Computed values

[DFT-r2SCAN] tungsten telluride W₃Te₄, film, in (101̄1) orientation,, roughly 14 Å in thickness, outermost Te sites occupied by S: work function = 4.96 eV
[r²SCAN+D3(BJ)] zirconium tin selenide ZrSnSe₄ [Cmc2₁, orthorhombic], freestanding sheet, 2-layer slab: electron effective mass = 0.56 electron masses
[r²SCAN+SOC] Au4Al [Cmmm], (010) surface, 4.9 Å film: calculated band gap = 0.00 eV; vs lab value: bulk Au4Al (P213): band gap = 0 eV (a metal, no gap)
[DFT-HSE06] copper(II) molybdate-III(100) surface, 4.6-Å-thick slab (remark: not the ground state): calculated band gap = 2.00 eV
[BEEF-vdW] AlTiNbO6 [Cc], Ge substituting for Al, 1 in 4: net spin moment of the cell = 1 μB, largest spin moment on one atom = 0.630 μB
[BEEF-vdW] Cu₁₄ZnSn intermetallic [Amm2, orthorhombic], neutral copper vacancy (site 5 of 7), periodic cell with 48 atoms: density of states within about 0.4 eV of the Fermi level = 0.300 states/eV per atom
[DFT-PBEsol] Y6C2NTe3, (010) film, about 11 Å thick ({11-20} on the underlying hexagonal axes): work function = 3.30 eV
[DFT (LDA)] BNbO₄ [F4̄3m, cubic] (remark: doubtful: it includes the strain energy of another functional's geometry): formation energy = -2.69 eV per atom
[PET-OMAD-S (machine-learned potential)] Nb₂WSi₄Ge₂ [C2, monoclinic]: formation energy = -0.46 eV per atom
[DFT-r2SCAN] Mg₂Sc₃Pd₃ intermetallic [P6₃/mcm, hexagonal], zirconium substituting for scandium, site fraction 1/12: lattice constant a = 7.944 Å, lattice constant c = 5.497 Å, mean distance from the doped site to its 15 nearest neighbours = 3.197 Å, change in volume per atom = -0.136 %
[PET-OMat-S (machine-learned potential)] Sc₈Ru₂Al intermetallic [Cm, monoclinic], yttrium substituting for scandium (5-fold site), site fraction 1/24: substitution energy = 0.11 eV
[DFT-HSE06] KCuH2 [C2/m], (110) surface, 8.3 Å film: calculated smallest direct gap = 2.917 eV